At the DFT-r2SCAN level, Li and Si co-doped wurtzite AlN (4.17% and 8.33% of cation sites, respectively) (fully relaxed Al₄₂Si₄Li₂N₄₈ supercell, one special quasi-random structure) (remark: the same calculation in r2SCAN+rVV10 missed its lab check) shows a thickness-mode electromechanical coupling coefficient kt² of 6.3 %.

At the DFT-HSE06 level, Y-substituted wurtzite Al₀.₈₃Sc₀.₁₇N (8.33% cation-site substitution) (fully relaxed Al₃₆Sc₈Y₄N₄₈ supercell, one special quasi-random structure) (remark: the same calculation in r2SCAN+rVV10 missed its lab check) shows a thickness-mode electromechanical coupling coefficient kt² of 15.4 %.

At the DFT-HSE06 level, wurtzite Al₀.₆₇Sc₀.₃₃N carrying Mg on the cation sublattice at 4.17% site occupancy and O on the anion sublattice at 4.17% site occupancy (fully relaxed Al₃₀Sc₁₆Mg₂N₄₆O₂ supercell, one special quasi-random structure) (remark: the same calculation in r2SCAN+rVV10 missed its lab check) shows a thickness-mode electromechanical coupling coefficient kt² of 27.1 %.

According to DFT (LDA), wurtzite AlN with Hf on 4.17% of the cation sites and C on 4.17% of the anion sites (stress-free, one quasi-random Al46Hf2C2N46 cell) (remark: the same calculation in r2SCAN+rVV10 missed its lab check) has a thickness-mode electromechanical coupling coefficient kt² of 11.3 %.

At the DFT (LDA) level, Ca and Zr co-doped wurtzite GaN (12.5% and 12.5% of cation sites, respectively) (fully relaxed Ga₃₆Ca₆Zr₆N₄₈ supercell, one special quasi-random structure) (remark: not checked against measurements) shows a thickness-mode electromechanical coupling coefficient kt² of 7.5 %.

At the DFT (LDA) level, wurtzite Al₀.₆₇Sc₀.₃₃N with 12.5% Zn on the cation sublattice compensated by V_N on 4.17% of N sites (fully relaxed Al₂₆Sc₁₆Zn₆N₄₆ supercell, one special quasi-random structure) (remark: the same calculation in r2SCAN+rVV10 missed its lab check) shows a thickness-mode electromechanical coupling coefficient kt² of 24.4 %.

At the r²SCAN+rVV10 level, wurtzite AlN with Ca on 4.17% of the cation sites and O on 4.17% of the anion sites (stress-free, one quasi-random Al46Ca2N46O2 cell) (remark: this method missed its lab check) shows a thickness-mode electromechanical coupling coefficient kt² of 8.0 %.

According to r²SCAN+rVV10, wurtzite Zn₀.₆₇Mg₀.₃₃O:Y with 12.5% cation-site substitution and 6.25% of cation sites vacant for charge compensation (fully relaxed Zn₂₃Mg₁₆Y₆O₄₈ supercell, one special quasi-random structure) (remark: not checked against measurements) has a thickness-mode electromechanical coupling coefficient kt² of 14.6 %.